DFT results

An O atom (bonded to Ru; accepting an H bond from N; one of 2 alike) of intact adsorbed RuO4 on (111) face of TiN with NH filling all positions of the missing next nitrogen layer (areal coverage of 1.08 per square nanometer) was studied in r2SCAN+rVV10 (remark: an idealized termination; a bond of the surface opens), where its bond distance R(O–Ru) equals 1.71 angstrom, its r(H···A) as hydrogen-bond acceptor from N–H equals 2.17 angstrom and its vertical position with respect to the top non-H surface atom prior to adsorption equals 3.0 angstrom.

Within r2SCAN+rVV10//rev-vdW-DF2, an adlayer of dmap on Al/Cu-terminated θ-CuAl2(101) (1.41 nm² cell, dmap: 1-dimethylamino-2-propoxide) (remark: not checked against measurements; the surface itself rearranges; at best metastable in rev-vdW-DF2; lies above a mixture of thinner and denser layers in rev-vdW-DF2) is found to have a coverage-dependent average formation energy per adsorbate, θ = 2.8 nm⁻², relative to CH4, H2O, NH3 and H2 in the gas phase of 3.66 eV.

a Ga DB (N_3 back-bonds) with added Cl, SiO2 on polar Al0.25Ga0.75N, near-interface (0.6 Å deep in Al0.25Ga0.75N, measured from interface 1, its cation face (0001) adjoining SiO2) was studied in HSE06 (remark: one site in one model; the passivant doesn't stay bonded at the defect; the defect moves or rebonds away from this site), where its net magnetic moment (spin only) in charge state 0 equals 0.00 Bohr magnetons, its shortest interatomic distance from the Cl atom to a bonded neighbour, Ga, charge state 0 equals 2.343 angstrom and its IAO atomic charge of Cl for the defect in charge state 0 equals -0.15 e.

Within DD-PBE0 on HSE06 geometries, a germanium-on-zirconium substitution complexed with interstitial oxygen (Ge_Zr–O_i) in monoclinic ZrO2 (charge +1, spin 1/2, about C1 symmetry, nucleus: Zr with 8 O at 2.07 to 2.83 Å, 2.21 Å from the atom with the most spin) (remark: the isotropic part is numerically unsure by about 3 MHz; the isotropic part lacks core polarization) is found to have a ⁹¹Zr isotropic hyperfine coupling constant of -0.82 MHz.

Within r²SCAN, an H interstitial near the Al2O3/In0.5Ga0.5As(110) interface (0.3 Å into the amorphous Al2O3 from interface 2, the lower (110) face of In0.5Ga0.5As against Al2O3, bonded to 1 As at charge +1, bonded to 1 As at charge -1, Fermi level at the VBM of In0.5Ga0.5As, against H2 molecules) (remark: one site in one model; includes a wider rearrangement of the stack; not checked against measurements) is found to have a formation energy of the defect with charge q = -1 of 0.96 eV.

antipolar Pbca-Hf0.75Zr0.25O2 with 6.25% of the host cations replaced by calcium and 3.12% of the oxygen sites left vacant to compensate (unstressed, disorder represented by a single Hf23Zr7Ca2O62 quasirandom cell) was studied in HSE06 on r2SCAN+rVV10 geometries (remark: not checked against measurements), where its theoretical band gap (counting any defect levels) equals 5.3 eV.

an excess Sb atom in non-crystalline AlN (q = -1 e, Fermi level in mid-gap, arithmetic mean over the global-minimum sites of the cells) was studied in PBEsol on r2SCAN geometries (remark: not checked against measurements; a learned potential made the glass), where its solution energy relative to bulk Sb equals 3.58 eV and its dissolution energy with respect to a free Sb atom equals 0.48 eV.

P diffusion into the Si/Ti-terminated Ti5Si3(0001) surface (2.1 phosphorus atoms nm⁻², surface to subsurface (depth ≤ 2.15 Å), most stable site in each region) was studied in r2SCAN+rVV10 on rescaled rev-vdW-DF2 geometries (remark: not checked against measurements; the slab may have a lower magnetic state), where its overall classical barrier height (ZPE excluded) equals 2.42 eV.